a switching path (energies and Berry phases in r²SCAN+rVV10) predicts that NbO2Br (niobium dioxide bromide) [Ama2, no. 40] has an ideal switching field of 2.4 MV/cm. r²SCAN, of the electrons alone, at long wavelengths gives Ag7RbS4 [P4/n, no. 85] a refractive index of 2.760 and a birefringence of 0.165. r²SCAN with spin-orbit coupling gives Sn2GaLi [Imma, no. 74] an inversion energy by r2SCAN (negative if inverted) of -0.36 eV. r²SCAN+rVV10, for the best-conducting or the mean polarisation gives BiBaLiTe [P4/nmm, no. 129] an energy of the lowest plasmon for the best-conducting or the mean polarisation of 2.11 eV. PBEsol, harmonic predicts that ilmenite-type NiMnO3 [R-3] has a lowest optical phonon at Γ (negative if imaginary) by PBEsol of 197 cm⁻¹, a highest phonon at Γ without the LO shift by PBEsol of 638 cm⁻¹, a lowest phonon among the waves that double the cell (negative if imaginary) by PBEsol of 139 cm⁻¹, a most imaginary phonon (negative, or 0 if there is none) by PBEsol of 0 cm⁻¹, a top of the phonon spectrum by PBEsol of 647 cm⁻¹ and a mean phonon frequency by PBEsol of 401 cm⁻¹. DFT (r2SCAN) gives LiMgZnAl [F-43m] (no spin) a volume of 16 Å³ per atom. DFT (r2SCAN) predicts that Co2LuB2 [I4/mmm, no. 139] has a shear modulus of 127.4 GPa and a Young's modulus of 299 GPa. Boltzmann equation in PET-MAD, on a structure that the potential relaxed and DFT didn't predicts that YAsO4 (yttrium orthoarsenate) [I41/a, no. 88] (temperature: 300, grain: 20) has a share of the lattice thermal conductivity that is tunnelling between modes at 300 K by the Boltzmann equation in a learned potential of 2 %, a share of the heat-carrying phonons' scattering that is by four-phonon collisions at 300 K by the Boltzmann equation in a learned potential of 3 %, a free path beyond which half of the heat is carried at 300 K by the Boltzmann equation in a learned potential of 29.5 nm and a mean lattice thermal conductivity in grains of 20 nm at 300 K by the Boltzmann equation in a learned potential of 4.97 W/(m K). DFT (r2SCAN) gives NiLuB4 [Cmmm, no. 65] a bulk modulus of 212 GPa. DFT (r2SCAN) predicts that LaAc3Sb2 [P-4m2] has a formation energy of -0.9 eV per atom. DFT (r2SCAN) gives La3SnC [Pm-3m] a volume of 29 Å³ per atom. phonons alone in r²SCAN, at 300 K gives Ga3Ti2 [P4/m, no. 83] a mean free path of electrons at 300 K in r2SCAN of 6.2 nm. DFT (r2SCAN) predicts that TaNbC [P3m1] has a net magnetic moment of 0.0 μB per atom. hybrid DFT (HSE06) predicts that TiO2 (titanium(IV) oxide) [I4/mmm, no. 139] has a computed band gap of 3.1 eV. In the lab, TiO2 (phase not stated) shows a band gap of 3.1 eV (approximate). r²SCAN+rVV10 gives KHS (potassium sulfhydrate) [R3m, no. 160] a net magnetic moment of 0.0 μB per atom. DFT (r2SCAN) gives Na11Hg2Cd2 [P-3m1] a width of the hyperbolic range of photon energy of 0.00 eV, a chroma C* of 6, a lightness L* of 92, a redness a* of -2, a yellowness b* of 6 and a least plasma energy over polarisations of 3.62 eV. DFT-PBE predicts that Pt3Cs2Se4 [Fmmm, no. 69] has a density of 6.85 g/cm³, an energy above competing phases of -21 meV/atom and a cohesive energy of 3.89 eV/atom. DFT (r2SCAN) gives KRu2P2 [I4/mmm] a density of 5.00 g/cm³, an energy above competing phases of -84 meV/atom, a cohesive energy of 4.78 eV/atom and a states at Fermi level of 0.42 per eV per atom. r²SCAN+rVV10 predicts that Pb2(BO3)F [P321] has a formation energy of -2.0 eV per atom. DFT (r2SCAN) predicts that ThK2O3 [C2/m, no. 12] has a net magnetic moment of 0.0 μB per atom. DFT (r2SCAN) predicts that ZnAs2N4 [Fd-3m, no. 227] has a formation energy of 0.3 eV per atom. DFT (r2SCAN) predicts that TlNbZrC [P63mc, no. 186] has a volume of 17 Å³ per atom. DD-r²SCANH with spin-orbit coupling predicts that ZnAgKS2 [I-4m2, no. 119] has an excess of the least direct gap over the band gap by DD-r2SCANH of 0.06 eV. DFT (r2SCAN) predicts that BeLuF5 [Pnma, no. 62] has a density of 5.31 g/cm³ and a cohesive energy of 5.77 eV/atom.